Computed values

Calculations on missing O atom with N added, near the boundary of amorphous SiO2 on amorphous InGaZnO4 (model 2) (at a depth of 6.6 Å in amorphous InGaZnO4 from interface 1) with DFT-HSE06 (remark: one site in one model; the glass itself may hold the carrier; includes a wider rearrangement of the stack; an unsure charge correction; this method missed its lab check) yield a transition level above valence band of amorphous InGaZnO4 (+4/-1) of 1.69 eV.